Calculated properties

Compound, System, Theory, Remark, Binding energy relative to the free atom (positive = bound) [eV]
a single Au adatom on bare α-Al2O3(0001), unreacted with the surface, HSE06+D3(BJ)//r²SCAN+rVV10, the same calculation in r2SCAN+rVV10 missed its lab check, 0.96
one Ni atom adsorbed on the (111) face of TiN terminated by NH in place of every atom of the next N plane, no chemical reaction with the support, r²SCAN+rVV10, this method missed its lab check; an idealized termination, 2.97
"single Pd adatom on Si(111), with one CH3 on each top Si atom", no chemical reaction with the support, DFT-PBEsol, the same calculation in r2SCAN+rVV10 missed its lab check; may include a change of the surface itself; an atom lies within the surface; a lower structure may have been missed, 3.95
Mn monomer on bare GaN(101̄0), no chemical reaction with the support, HSE06+D3(BJ)//r²SCAN+rVV10, the same calculation in r2SCAN+rVV10 missed its lab check, 2.24
single Al adatom on α-cristobalite SiO2(101) with 4.9 single silanols per nm², no chemical reaction with the support, r²SCAN+rVV10, this method missed its lab check, 0.72
"a single Ni adatom on Ru(0001), with a full layer of H in fcc hollows", including any reaction with the surface, r²SCAN+rVV10, "this method missed its lab check; it reacts with the surface, and a lower structure may well be missing", 3.28
single Ta adatom on bare wurtzite ZnO(10-10), with any surface reaction taken into account, DFT-PBEsol, "the same calculation in r2SCAN+rVV10 missed its lab check; it reacts with the surface, and a lower structure may well be missing", 8.54
Ni monomer on bare AlN(101̄0), no chemical reaction with the support, HSE06+D3(BJ)//r²SCAN+rVV10, the same calculation in r2SCAN+rVV10 missed its lab check, 2.48
tin adatom on tantalum (110), no chemical reaction with the support, RPBE, the same calculation in r2SCAN+rVV10 missed its lab check, 3.59
single Mn adatom on monolayer MoS₂, no chemical reaction with the support, r²SCAN+rVV10, this method missed its lab check, 1.05
Co monomer on bare GaAs(110), with any surface reaction taken into account, HSE06+D3(BJ)//r²SCAN+rVV10, "the same calculation in r2SCAN+rVV10 missed its lab check; it reacts with the surface, and a lower structure may well be missing", 2.33
adsorbed Rh monomer on the half-monolayer (2×1) phase of O on Mo(110) (O in threefold hollow sites), with any surface reaction taken into account, DFT-PBEsol, "the same calculation in r2SCAN+rVV10 missed its lab check; it reacts with the surface, and a lower structure may well be missing", 5.61